First-principles data

* ordered Ga₀.₅Al₀.₅N in No. 156, (0001) biaxial strain, ε = -2%: PBE calculated energy band gap 2.6 eV
* FeCo₃ intermetallic in No. 221: WC average volume per atom 11 Å³/atom
* Mo3Ru3Co in R3m, +3% biaxial strain in the (0001) plane: PBEsol cell parameter a 2.780 Å, c 45.12 Å, density 10.72 g/cm^3, mean NN distance 2.650 Å, minimum distance from Mo to its nearest neighbors 2.617 Å, maximum first-shell Mo–neighbour separation r_max 2.780 Å
* La₂Si₂O₇ in No. 227: PBEsol calculated energy band gap 4.1 eV
* Ga3AlN4 in Pm, -0.75% biaxial strain in the (001) plane: PBE effective mass of electrons 0.20 m_0
* CsCl-type CuZr, (001) biaxial strain, ε = -0.75%: PBE+SOC DOS within ~0.2 eV of E_F 1.390 states/eV per atom, average electron speed at the Fermi level 2.950 10⁵ m/s
* NbAl intermetallic in No. 65: rev-vdW-DF2 average volume per atom 17 Å³/atom
* PbSiAs2, sheet: HSE06 (remark: doubtful) IP 4.1 eV
* PrYAl₄ intermetallic in No. 216, biaxially strained by +2% in the (001) plane, cell otherwise fixed: PBE calculated energy band gap 0.0 eV
* ordered Sn₀.₅Si₀.₅O₂ in No. 65, (010) biaxial strain, ε = -1%: GW (G₀W₀@LDA) calculated E_g (direct) 4.603 eV
* rock-salt NbC in No. 225: PBE+SOC DOS within ~0.2 eV of E_F 0.368 states/eV per atom, average electron speed at the Fermi level 7.986 10⁵ m/s
* indium aluminum phosphide InAl₅P₆ in No. 25: PBE calculated E_g (direct) 1.427 eV